crystal & symmetry & case & functional & remark & PL band width W(0 K) for hole capture by the -1 state [eV] \\
\hline
monoclinic hafnium oxide & P2₁/c & Br atom occupying an O lattice site, on the O site with 3 Hf neighbours at a mean 2.08 Å, net spin 1 μB at charge 0 and 0 μB at charge -1 & DD-r2SCAN & the host also self-traps holes; such values missed their lab check & 0.47 \\